Calculated properties

1. cubic diindium trioxide, migration of the Ga(In)–V(In) pair, path: the lowest for long-range travel, charge -3: GGA-PBEsol (remark: a rival form or path lies close; not checked against measurements) migration volume (positive if pressure raises the barrier) -0.2 Å³, slope of the migration barrier with tensile biaxial strain in the (001) plane (minimum over orientations) -114 meV/%, slope of the migration barrier with tensile biaxial strain in the (001) plane (maximum over orientations) 123 meV/%, slope of the migration barrier with tensile strain under uniaxial stress along [110] (minimum over orientations) -76 meV/%, slope of the migration barrier with tensile strain under uniaxial stress along [110] (maximum over orientations) 90 meV/%
2. m-hafnium(IV) oxide, Cu(i) diffusion, path: the lowest for long-range travel, charge +2: GGA-PBEsol (remark: a rival form or path lies close; not checked against measurements) migration volume (positive if pressure raises the barrier) 5.8 Å³
3. 3C-carborundum, Sn(i) diffusion, path: the lowest for long-range travel, charge +4: GGA-PBEsol (remark: a rival form or path lies close; not checked against measurements) migration volume (positive if pressure raises the barrier) 1.9 Å³, slope of the migration barrier with tensile biaxial strain in the (001) plane (minimum over orientations) -148 meV/%, slope of the migration barrier with tensile biaxial strain in the (001) plane (maximum over orientations) 23 meV/%, slope of the migration barrier with tensile strain under uniaxial stress along [110] (minimum over orientations) -169 meV/%, slope of the migration barrier with tensile strain under uniaxial stress along [110] (maximum over orientations) 78 meV/%
4. hafnon (hafnium(IV) silicate), B(i) diffusion, path: the lowest for long-range travel along one line, charge -1: HSE (remark: a rival form or path lies close; not checked against measurements) migration volume (positive if pressure raises the barrier) -8.0 Å³, slope of the migration barrier with tensile biaxial strain in the (001) plane 202 meV/%, slope of the migration barrier with tensile strain under uniaxial stress along [100] (minimum over orientations) -14 meV/%, slope of the migration barrier with tensile strain under uniaxial stress along [100] (maximum over orientations) 207 meV/%
5. Al (aluminium), He(i) diffusion, path: the lowest for long-range travel: r²SCAN (remark: a rival form or path lies close; the same calculation in PBEsol missed its lab check) migration volume (positive if pressure raises the barrier) 2.1 Å³, slope of the migration barrier with tensile biaxial strain in the (111) plane (minimum over orientations) -67 meV/%, slope of the migration barrier with tensile biaxial strain in the (111) plane (maximum over orientations) 4 meV/%, slope of the migration barrier with tensile strain under uniaxial stress along [100] -4 meV/%
6. HfZrO4 (Pc), Au migration by the interstitial mechanism, an ordered alloy, path: the lowest for long-range travel along one line, charge +3: r²SCAN (remark: depends on the cell's size; a rival form or path lies close; not checked against measurements) migration volume (positive if pressure raises the barrier) -3.1 Å³, slope of the migration barrier with tensile biaxial strain in the (001) plane 208 meV/%, slope of the migration barrier with tensile strain under uniaxial stress along [100] 91 meV/%
7. wurtzite GaN (P63mc), Ni migration by the interstitial mechanism, path: the lowest for long-range travel within one plane, charge +2: GGA-PBEsol (remark: a rival form or path lies close; not checked against measurements) migration volume (positive if pressure raises the barrier) 7.1 Å³
8. alpha-Ti (P63/mmc), Zr migration by the vacancy mechanism, path: the lowest for long-range travel, on Ti's site, paired with a vacancy of Ti: GGA-PBEsol (remark: a rival form or path lies close; this method missed its lab check) migration volume (positive if pressure raises the barrier) -1.0 Å³, slope of the migration barrier with tensile biaxial strain in the (001) plane 34 meV/%, slope of the migration barrier with tensile strain under uniaxial stress along [100] (minimum over orientations) -9 meV/%, slope of the migration barrier with tensile strain under uniaxial stress along [100] (maximum over orientations) 41 meV/%
9. InP (indium monophosphide), migration of the N(P)–V(P) pair, path: the lowest for long-range travel, charge +1: HSE (remark: a rival form or path lies close; the same calculation in r2SCAN missed its lab check) migration volume (positive if pressure raises the barrier) 11.2 Å³, slope of the migration barrier with tensile biaxial strain in the (001) plane (minimum over orientations) -65 meV/%, slope of the migration barrier with tensile biaxial strain in the (001) plane (maximum over orientations) -12 meV/%, slope of the migration barrier with tensile strain under uniaxial stress along [110] (minimum over orientations) -104 meV/%, slope of the migration barrier with tensile strain under uniaxial stress along [110] (maximum over orientations) 47 meV/%
10. cubic diamond (carbon), Mn(i) diffusion, path: the lowest for long-range travel, charge +1: r²SCAN (remark: this method missed its lab check) migration volume (positive if pressure raises the barrier) 1.5 Å³, slope of the migration barrier with tensile biaxial strain in the (001) plane (minimum over orientations) -132 meV/%, slope of the migration barrier with tensile biaxial strain in the (001) plane (maximum over orientations) -44 meV/%, slope of the migration barrier with tensile strain under uniaxial stress along [110] (minimum over orientations) -138 meV/%, slope of the migration barrier with tensile strain under uniaxial stress along [110] (maximum over orientations) 70 meV/%
11. Ge (germanium), Na(i) diffusion, path: the lowest for long-range travel, charge +1: HSE (remark: the same calculation in r2SCAN missed its lab check) migration volume (positive if pressure raises the barrier) 4.5 Å³, slope of the migration barrier with tensile biaxial strain in the (001) plane -27 meV/%, slope of the migration barrier with tensile strain under uniaxial stress along [110] (minimum over orientations) -43 meV/%, slope of the migration barrier with tensile strain under uniaxial stress along [110] (maximum over orientations) 17 meV/%
12. InGaZnO4 (P2/m), Ca migration by the interstitial mechanism, with its cations ordered, path: the lowest for long-range travel along one line, charge +2: r²SCAN (remark: a rival form or path lies close; not checked against measurements) migration volume (positive if pressure raises the barrier) 0.0 Å³, slope of the migration barrier with tensile biaxial strain in the (001) plane -29 meV/%, slope of the migration barrier with tensile strain under uniaxial stress along [100] -6 meV/%
13. alpha-Al2O3 (R-3c), C migration by the vacancy mechanism, path: the lowest for long-range travel, on O's site, paired with a vacancy of O, charge -2: r²SCAN (remark: a rival form or path lies close; not checked against measurements) migration volume (positive if pressure raises the barrier) 3.6 Å³, slope of the migration barrier with tensile biaxial strain in the (001) plane -78 meV/%, slope of the migration barrier with tensile strain under uniaxial stress along [100] (minimum over orientations) -66 meV/%, slope of the migration barrier with tensile strain under uniaxial stress along [100] (maximum over orientations) 10 meV/%
14. ZnO (zinc monoxide), migration of the Ni(Zn)–V(Zn) pair, path: the lowest for long-range travel within one plane, charge -2: HSE (remark: a rival form or path lies close; not checked against measurements) migration volume (positive if pressure raises the barrier) -5.7 Å³
15. rutile tin(IV) oxide (P42/mnm), C(i) diffusion, path: the lowest for long-range travel along one line, charge +4: r²SCAN (remark: a rival form or path lies close; not checked against measurements) migration volume (positive if pressure raises the barrier) -2.3 Å³, slope of the migration barrier with tensile biaxial strain in the (001) plane 191 meV/%, slope of the migration barrier with tensile strain under uniaxial stress along [100] (minimum over orientations) 26 meV/%, slope of the migration barrier with tensile strain under uniaxial stress along [100] (maximum over orientations) 50 meV/%
16. rocksalt titanium(IV) carbide, N(i) diffusion, path: the lowest for long-range travel: GGA-PBEsol (remark: a rival form or path lies close; not checked against measurements) migration volume (positive if pressure raises the barrier) 1.7 Å³, slope of the migration barrier with tensile biaxial strain in the (001) plane (minimum over orientations) -48 meV/%, slope of the migration barrier with tensile biaxial strain in the (001) plane (maximum over orientations) -37 meV/%, slope of the migration barrier with tensile strain under uniaxial stress along [100] (minimum over orientations) -24 meV/%, slope of the migration barrier with tensile strain under uniaxial stress along [100] (maximum over orientations) -15 meV/%
17. Cu (copper), migration of the Mo(Cu)–V(Cu) pair, path: the lowest for long-range travel: RPBE (remark: a rival form or path lies close; the same calculation in PBEsol missed its lab check) migration volume (positive if pressure raises the barrier) 0.0 Å³, slope of the migration barrier with tensile biaxial strain in the (111) plane (minimum over orientations) -32 meV/%, slope of the migration barrier with tensile biaxial strain in the (111) plane (maximum over orientations) 32 meV/%, slope of the migration barrier with tensile strain under uniaxial stress along [100] (minimum over orientations) -64 meV/%, slope of the migration barrier with tensile strain under uniaxial stress along [100] (maximum over orientations) 32 meV/%
18. zinc-blende SiGe (F-43m), Sb migration by the interstitial mechanism, an ordered alloy, path: the lowest for long-range travel within one plane, charge -1: HSE (remark: a rival form or path lies close; not checked against measurements) migration volume (positive if pressure raises the barrier) 2.7 Å³, slope of the migration barrier with tensile biaxial strain in the (001) plane (minimum over orientations) -128 meV/%, slope of the migration barrier with tensile biaxial strain in the (001) plane (maximum over orientations) 92 meV/%, slope of the migration barrier with tensile strain under uniaxial stress along [110] (minimum over orientations) -96 meV/%, slope of the migration barrier with tensile strain under uniaxial stress along [110] (maximum over orientations) 57 meV/%
19. alpha-cobalt metal, migration of the Mn(Co)–V(Co) pair, path: the lowest for long-range travel: RPBE (remark: a rival form or path lies close; this method missed its lab check) migration volume (positive if pressure raises the barrier) 3.5 Å³, slope of the migration barrier with tensile biaxial strain in the (001) plane -20 meV/%, slope of the migration barrier with tensile strain under uniaxial stress along [100] (minimum over orientations) -36 meV/%, slope of the migration barrier with tensile strain under uniaxial stress along [100] (maximum over orientations) 51 meV/%
20. MnP-type nickel monosilicide (Pnma), migration of the Cr(Ni)–V(Ni) pair, path: the lowest for long-range travel along one line: GGA-PBEsol (remark: a rival form or path lies close; not checked against measurements) migration volume (positive if pressure raises the barrier) 3.6 Å³, slope of the migration barrier with tensile biaxial strain in the (001) plane -177 meV/%, slope of the migration barrier with tensile strain under uniaxial stress along [100] -133 meV/%
21. Au (gold), migration of the Ti(Au)–V(Au) pair, path: the lowest for long-range travel: r²SCAN (remark: the same calculation in PBEsol missed its lab check) migration volume (positive if pressure raises the barrier) 4.0 Å³, slope of the migration barrier with tensile biaxial strain in the (111) plane (minimum over orientations) -25 meV/%, slope of the migration barrier with tensile biaxial strain in the (111) plane (maximum over orientations) -16 meV/%, slope of the migration barrier with tensile strain under uniaxial stress along [100] (minimum over orientations) -59 meV/%, slope of the migration barrier with tensile strain under uniaxial stress along [100] (maximum over orientations) 26 meV/%
22. wurtzite AlN (P63mc), Be migration by the vacancy mechanism, path: the lowest for long-range travel within one plane, on Al's site, paired with a vacancy of Al, charge -4: GGA-PBEsol (remark: the pair may not be bound; a rival form or path lies close; not checked against measurements) migration volume (positive if pressure raises the barrier) -0.4 Å³, slope of the migration barrier with tensile biaxial strain in the (001) plane -5 meV/%, slope of the migration barrier with tensile strain under uniaxial stress along [100] (minimum over orientations) -60 meV/%, slope of the migration barrier with tensile strain under uniaxial stress along [100] (maximum over orientations) 37 meV/%
23. zinc-blende GaAs (F-43m), Al migration by the interstitial mechanism, path: the lowest for long-range travel, charge +3: HSE (remark: the same calculation in r2SCAN missed its lab check) migration volume (positive if pressure raises the barrier) 0.1 Å³, slope of the migration barrier with tensile biaxial strain in the (001) plane 0 meV/%, slope of the migration barrier with tensile strain under uniaxial stress along [110] (minimum over orientations) -5 meV/%, slope of the migration barrier with tensile strain under uniaxial stress along [110] (maximum over orientations) 5 meV/%
24. Si (elemental silicon), migration of the C(Si)–V(Si) pair, path: the lowest for long-range travel, charge 0: DD-r²SCAN (remark: a change of spin could lower the barrier; a rival form or path lies close; the same calculation in r2SCAN missed its lab check) migration volume (positive if pressure raises the barrier) 3.0 Å³, slope of the migration barrier with tensile biaxial strain in the (001) plane (minimum over orientations) -139 meV/%, slope of the migration barrier with tensile biaxial strain in the (001) plane (maximum over orientations) 51 meV/%, slope of the migration barrier with tensile strain under uniaxial stress along [110] (minimum over orientations) -156 meV/%, slope of the migration barrier with tensile strain under uniaxial stress along [110] (maximum over orientations) 45 meV/%
25. Ru (elemental ruthenium), migration of the Ni(Ru)–V(Ru) pair, path: the lowest for long-range travel: GGA-PBEsol (remark: a rival form or path lies close; this method missed its lab check) migration volume (positive if pressure raises the barrier) 1.7 Å³, slope of the migration barrier with tensile biaxial strain in the (001) plane -47 meV/%, slope of the migration barrier with tensile strain under uniaxial stress along [100] (minimum over orientations) -43 meV/%, slope of the migration barrier with tensile strain under uniaxial stress along [100] (maximum over orientations) 31 meV/%
26. cuprite (red copper oxide), In(i) diffusion, path: the lowest for long-range travel, charge +1: GGA-PBEsol (remark: a rival form or path lies close; not checked against measurements) migration volume (positive if pressure raises the barrier) -9.1 Å³, slope of the migration barrier with tensile biaxial strain in the (001) plane (minimum over orientations) -51 meV/%, slope of the migration barrier with tensile biaxial strain in the (001) plane (maximum over orientations) 61 meV/%, slope of the migration barrier with tensile strain under uniaxial stress along [110] (minimum over orientations) -68 meV/%, slope of the migration barrier with tensile strain under uniaxial stress along [110] (maximum over orientations) 53 meV/%
27. body-centered cubic elemental tantalum, B(i) diffusion, path: the lowest for long-range travel: RPBE (remark: the same calculation in PBEsol missed its lab check) migration volume (positive if pressure raises the barrier) 0.1 Å³, slope of the migration barrier with tensile biaxial strain in the (110) plane (minimum over orientations) -39 meV/%, slope of the migration barrier with tensile biaxial strain in the (110) plane (maximum over orientations) 74 meV/%, slope of the migration barrier with tensile strain under uniaxial stress along [100] (minimum over orientations) -52 meV/%, slope of the migration barrier with tensile strain under uniaxial stress along [100] (maximum over orientations) 104 meV/%
28. C54 TiSi2 (Fddd), Cr migration by the vacancy mechanism, path: the lowest for long-range travel along one line, on Ti's site, paired with a vacancy of Ti: r²SCAN (remark: a rival form or path lies close; not checked against measurements) migration volume (positive if pressure raises the barrier) 9.3 Å³, slope of the migration barrier with tensile biaxial strain in the (001) plane -136 meV/%, slope of the migration barrier with tensile strain under uniaxial stress along [100] -55 meV/%
29. CuAu-I ordered InGaAs2 (P-4m2), Ge(i) diffusion, an ordered alloy, path: the lowest for long-range travel within one plane, charge +2: HSE (remark: a rival form or path lies close; not checked against measurements) migration volume (positive if pressure raises the barrier) 3.0 Å³, slope of the migration barrier with tensile biaxial strain in the (001) plane -47 meV/%, slope of the migration barrier with tensile strain under uniaxial stress along [100] of the tetragonal cell (minimum over orientations) -87 meV/%, slope of the migration barrier with tensile strain under uniaxial stress along [100] of the tetragonal cell (maximum over orientations) 40 meV/%
30. rocksalt zirconium(III) nitride (Fm-3m), migration of the C(N)–V(N) pair, path: the lowest for long-range travel: GGA-PBEsol (remark: a rival form or path lies close; not checked against measurements) migration volume (positive if pressure raises the barrier) 4.6 Å³, slope of the migration barrier with tensile biaxial strain in the (001) plane (minimum over orientations) -390 meV/%, slope of the migration barrier with tensile biaxial strain in the (001) plane (maximum over orientations) 9 meV/%, slope of the migration barrier with tensile strain under uniaxial stress along [100] (minimum over orientations) -164 meV/%, slope of the migration barrier with tensile strain under uniaxial stress along [100] (maximum over orientations) 171 meV/%
31. hexagonal lanthanum sesquioxide (P-3m1), C(i) diffusion, path: the lowest for long-range travel within one plane, charge -2: r²SCAN (remark: a rival form or path lies close; not checked against measurements) migration volume (positive if pressure raises the barrier) 4.8 Å³, slope of the migration barrier with tensile biaxial strain in the (001) plane 135 meV/%, slope of the migration barrier with tensile strain under uniaxial stress along [100] (minimum over orientations) -42 meV/%, slope of the migration barrier with tensile strain under uniaxial stress along [100] (maximum over orientations) 60 meV/%
32. anatase TiO2 (I41/amd), Si migration by the vacancy mechanism, path: the lowest for long-range travel along one line, on Ti's site, paired with a vacancy of Ti, charge -4: HSE (remark: a rival form or path lies close; not checked against measurements) migration volume (positive if pressure raises the barrier) 3.6 Å³, slope of the migration barrier with tensile biaxial strain in the (001) plane 184 meV/%, slope of the migration barrier with tensile strain under uniaxial stress along [100] (minimum over orientations) 60 meV/%, slope of the migration barrier with tensile strain under uniaxial stress along [100] (maximum over orientations) 86 meV/%